Computed values

UAg3Sr2S6 (C2/m); r²SCAN shifted to the HSE06 gap; calculated E$_{onset}$ − E$_g$: 0.11 eV; lowest photon energy with direct absorption coefficient α$_{dir}$ ≥ 10 μm⁻¹: 2.41 eV; optical absorption coefficient for vertical transitions at a wavelength of 589 nm: 3.1 per μm; ideal solar conversion efficiency of a 0.5 micron thick PV cell without phonon-assisted absorption: 20.8 %
BeIn$_2$Se$_4$ (#121); r²SCAN+rVV10 shifted to the HSE06 gap; calculated E$_{onset}$ − E$_g$: 0.04 eV; lowest photon energy with direct absorption coefficient α$_{dir}$ ≥ 10 μm⁻¹: 3.02 eV; optical absorption coefficient for vertical transitions at a wavelength of 589 nm: 1.6 per μm; ideal solar conversion efficiency of a 0.5 micron thick PV cell without phonon-assisted absorption: 20.7 %
K$_2$MnInCl$_6$ (#2); r²SCAN+U+rVV10 shifted to the HSE06 gap; calculated E$_{onset}$ − E$_g$: 0.39 eV; lowest photon energy with direct absorption coefficient α$_{dir}$ ≥ 10 μm⁻¹: 4.29 eV; optical absorption coefficient for vertical transitions at a wavelength of 589 nm: 0.00 per μm; ideal solar conversion efficiency of a 0.5 micron thick PV cell without phonon-assisted absorption: 7.1 %
Hg7P4Br6 (P21/c); r²SCAN+rVV10 shifted to the HSE06 gap; calculated E$_{onset}$ − E$_g$: 0.27 eV; lowest photon energy with direct absorption coefficient α$_{dir}$ ≥ 10 μm⁻¹: 3.06 eV; optical absorption coefficient for vertical transitions at a wavelength of 589 nm: 0.00 per μm; ideal solar conversion efficiency of a 0.5 micron thick PV cell without phonon-assisted absorption: 8.2 %
CsIrO$_4$ (#15); r²SCAN shifted to the HSE06 gap; calculated E$_{onset}$ − E$_g$: 0.14 eV; lowest photon energy with direct absorption coefficient α$_{dir}$ ≥ 10 μm⁻¹: 3.12 eV; optical absorption coefficient for vertical transitions at a wavelength of 589 nm: 2.0 per μm; ideal solar conversion efficiency of a 0.5 micron thick PV cell without phonon-assisted absorption: 16.0 %
C22H10Cl4N2 (P-1); r²SCAN+rVV10 shifted to the HSE06 gap; calculated E$_{onset}$ − E$_g$: 0.02 eV; lowest photon energy with direct absorption coefficient α$_{dir}$ ≥ 10 μm⁻¹: 2.14 eV; ideal solar conversion efficiency of a 0.5 micron thick PV cell without phonon-assisted absorption: 16.2 %
BaTeCl$_6$ (#12); r²SCAN shifted to the HSE06 gap + SOC; calculated E$_{onset}$ − E$_g$: 0.02 eV; lowest photon energy with direct absorption coefficient α$_{dir}$ ≥ 10 μm⁻¹: 2.80 eV; optical absorption coefficient for vertical transitions at a wavelength of 589 nm: 0.00 per μm; ideal solar conversion efficiency of a 0.5 micron thick PV cell without phonon-assisted absorption: 13.0 %
Fe$_7$Sb$_{10}$O$_{18}$Cl$_8$ (#2); r²SCAN+U+rVV10 shifted to the HSE06 gap; calculated E$_{onset}$ − E$_g$: 0.93 eV; lowest photon energy with direct absorption coefficient α$_{dir}$ ≥ 10 μm⁻¹: 4.30 eV; optical absorption coefficient for vertical transitions at a wavelength of 589 nm: 0.00 per μm; ideal solar conversion efficiency of a 0.5 micron thick PV cell without phonon-assisted absorption: 4.0 %
Rb$_2$PuSe$_3$ (#12); r²SCAN+rVV10 shifted to the HSE06 gap; calculated E$_{onset}$ − E$_g$: 0.14 eV; lowest photon energy with direct absorption coefficient α$_{dir}$ ≥ 10 μm⁻¹: 1.52 eV; optical absorption coefficient for vertical transitions at a wavelength of 589 nm: 16 per μm; ideal solar conversion efficiency of a 0.5 micron thick PV cell without phonon-assisted absorption: 29.4 %
Ag$_3$SiP$_7$ (#11); r²SCAN shifted to the HSE06 gap; calculated E$_{onset}$ − E$_g$: 0.46 eV; lowest photon energy with direct absorption coefficient α$_{dir}$ ≥ 10 μm⁻¹: 1.93 eV; optical absorption coefficient for vertical transitions at a wavelength of 589 nm: 15 per μm; ideal solar conversion efficiency of a 0.5 micron thick PV cell without phonon-assisted absorption: 22.2 %
Rb$_2$BaHg$_2$Se$_4$ (#12); r²SCAN+rVV10 shifted to the HSE06 gap; calculated E$_{onset}$ − E$_g$: 0.07 eV; lowest photon energy with direct absorption coefficient α$_{dir}$ ≥ 10 μm⁻¹: 2.71 eV; optical absorption coefficient for vertical transitions at a wavelength of 589 nm: 5.4 per μm; ideal solar conversion efficiency of a 0.5 micron thick PV cell without phonon-assisted absorption: 26.8 %
Cs$_2$RbGe$_2$Br$_7$ (#12); r²SCAN+rVV10 shifted to the HSE06 gap; calculated E$_{onset}$ − E$_g$: 0.01 eV; lowest photon energy with direct absorption coefficient α$_{dir}$ ≥ 10 μm⁻¹: 2.49 eV; optical absorption coefficient for vertical transitions at a wavelength of 589 nm: 5.7 per μm; ideal solar conversion efficiency of a 0.5 micron thick PV cell without phonon-assisted absorption: 27.4 %
AgBiP2Se6 (R-3); r²SCAN+rVV10 shifted to the HSE06 gap; calculated E$_{onset}$ − E$_g$: 0.18 eV; lowest photon energy with direct absorption coefficient α$_{dir}$ ≥ 10 μm⁻¹: 2.44 eV; optical absorption coefficient for vertical transitions at a wavelength of 589 nm: 0.39 per μm; ideal solar conversion efficiency of a 0.5 micron thick PV cell without phonon-assisted absorption: 17.9 %
FeSe$_3$O$_9$ (#9); r²SCAN+U shifted to the HSE06 gap; calculated E$_{onset}$ − E$_g$: 0.03 eV; lowest photon energy with direct absorption coefficient α$_{dir}$ ≥ 10 μm⁻¹: 3.76 eV; optical absorption coefficient for vertical transitions at a wavelength of 589 nm: 0.00 per μm; ideal solar conversion efficiency of a 0.5 micron thick PV cell without phonon-assisted absorption: 12.4 %
HfPoSe$_4$ (#10); r²SCAN shifted to the HSE06 gap + SOC; calculated E$_{onset}$ − E$_g$: 0.16 eV; lowest photon energy with direct absorption coefficient α$_{dir}$ ≥ 10 μm⁻¹: 1.55 eV; optical absorption coefficient for vertical transitions at a wavelength of 589 nm: 35 per μm; ideal solar conversion efficiency of a 0.5 micron thick PV cell without phonon-assisted absorption: 28.2 %
La$_2$OCl$_3$ (#12); r²SCAN+rVV10 shifted to the HSE06 gap; calculated E$_{onset}$ − E$_g$: 0.03 eV; lowest photon energy with direct absorption coefficient α$_{dir}$ ≥ 10 μm⁻¹: 1.80 eV; ideal solar conversion efficiency of a 0.5 micron thick PV cell without phonon-assisted absorption: 26.7 %
TeAt3 (C2/m); r²SCAN+rVV10 shifted to the HSE06 gap; calculated E$_{onset}$ − E$_g$: 0.30 eV; lowest photon energy with direct absorption coefficient α$_{dir}$ ≥ 10 μm⁻¹: 2.03 eV; ideal solar conversion efficiency of a 0.5 micron thick PV cell without phonon-assisted absorption: 21.7 %
AgPuS$_2$ (#11); r²SCAN shifted to the HSE06 gap; calculated E$_{onset}$ − E$_g$: 0.14 eV; lowest photon energy with direct absorption coefficient α$_{dir}$ ≥ 10 μm⁻¹: 2.96 eV; optical absorption coefficient for vertical transitions at a wavelength of 589 nm: 0.00 per μm; ideal solar conversion efficiency of a 0.5 micron thick PV cell without phonon-assisted absorption: 8.8 %
LaAgPoS (R-3m); r²SCAN+rVV10 shifted to the HSE06 gap; calculated E$_{onset}$ − E$_g$: 0.13 eV; lowest photon energy with direct absorption coefficient α$_{dir}$ ≥ 10 μm⁻¹: 2.44 eV; optical absorption coefficient for vertical transitions at a wavelength of 589 nm: 2.2 per μm; ideal solar conversion efficiency of a 0.5 micron thick PV cell without phonon-assisted absorption: 20.0 %
LaGaO$_2$S (#99); r²SCAN shifted to the HSE06 gap; calculated E$_{onset}$ − E$_g$: 0.52 eV; lowest photon energy with direct absorption coefficient α$_{dir}$ ≥ 10 μm⁻¹: 4.67 eV; optical absorption coefficient for vertical transitions at a wavelength of 589 nm: 0.00 per μm; ideal solar conversion efficiency of a 0.5 micron thick PV cell without phonon-assisted absorption: 6.9 %
Ca$_4$TeSe$_3$ (#13); r²SCAN+rVV10 shifted to the HSE06 gap; calculated E$_{onset}$ − E$_g$: 0.85 eV; lowest photon energy with direct absorption coefficient α$_{dir}$ ≥ 10 μm⁻¹: 3.77 eV; optical absorption coefficient for vertical transitions at a wavelength of 589 nm: 0.00 per μm; ideal solar conversion efficiency of a 0.5 micron thick PV cell without phonon-assisted absorption: 1.4 %
CsCo$_4$Cl$_8$ (#143); r²SCAN+U+rVV10 shifted to the HSE06 gap; calculated E$_{onset}$ − E$_g$: 0.00 eV; lowest photon energy with direct absorption coefficient α$_{dir}$ ≥ 10 μm⁻¹: 0.73 eV; optical absorption coefficient for vertical transitions at a wavelength of 589 nm: 0.00 per μm; ideal solar conversion efficiency of a 0.5 micron thick PV cell without phonon-assisted absorption: 11.3 %
Rb$_3$BiSb$_2$O$_6$ (#164); r²SCAN shifted to the HSE06 gap; calculated E$_{onset}$ − E$_g$: 0.02 eV; lowest photon energy with direct absorption coefficient α$_{dir}$ ≥ 10 μm⁻¹: 3.37 eV; optical absorption coefficient for vertical transitions at a wavelength of 589 nm: 0.00 per μm; ideal solar conversion efficiency of a 0.5 micron thick PV cell without phonon-assisted absorption: 13.2 %
CsRbCuAs (#40); r²SCAN+rVV10 shifted to the HSE06 gap; calculated E$_{onset}$ − E$_g$: 0.18 eV; lowest photon energy with direct absorption coefficient α$_{dir}$ ≥ 10 μm⁻¹: 2.26 eV; optical absorption coefficient for vertical transitions at a wavelength of 589 nm: 3.2 per μm; ideal solar conversion efficiency of a 0.5 micron thick PV cell without phonon-assisted absorption: 22.8 %